First-principles data

## PbZnTe2 (R-3m)
LDA results
density of states within about 0.2 eV of the Fermi energy: 0.188 states/eV per atom
Fermi-surface average of v_F: 6.085 10⁵ m/s

## Ta2AsP (Imm2), +1.6% biaxial strain parallel to (100), zero out-of-plane strain
PBE results
remark: doubtful: the k-mesh, or the interpolation on it, may be too coarse
density of states within about 0.2 eV of the Fermi energy: 0.136 states/eV per atom

## FeNiB (Ima2), at 4 GPa
LDA results
density of states within about 0.2 eV of the Fermi energy: 0.842 states/eV per atom
electron spin polarization in an energy window around E_F: -33.63 %
largest local magnetic moment (spin contribution): 1.524 μ_B

## FeCo9 (Amm2), at 6 GPa
LDA results
density of states within about 0.2 eV of the Fermi energy: 1.108 states/eV per atom
electron spin polarization in an energy window around E_F: -35.39 %
largest local magnetic moment (spin contribution): 2.134 μ_B

## Fe2Si (P6_3/mmc)
LDA results
density of states within about 0.2 eV of the Fermi energy: 1.318 states/eV per atom
electron spin polarization in an energy window around E_F: -31.37 %
largest local magnetic moment (spin contribution): 1.677 μ_B

## Co2AsI, 2D sheet, at the lattice parameters of Fe2AsI
LDA results
density of states within about 0.2 eV of the Fermi energy: 1.064 states/eV per atom

## Ga2AsBi (P-4m2), at 0.5 GPa
PBEsol results
density of states within about 0.2 eV of the Fermi energy: 0.410 states/eV per atom
Fermi-surface average of v_F: 10.16 10⁵ m/s

## Fe4CoPt2Ni (Cm), -2.25% isotropic strain within the (001) plane
optB88-vdW results
density of states within about 0.2 eV of the Fermi energy: 0.870 states/eV per atom
electron spin polarization in an energy window around E_F: -25.97 %
largest local magnetic moment (spin contribution): 2.636 μ_B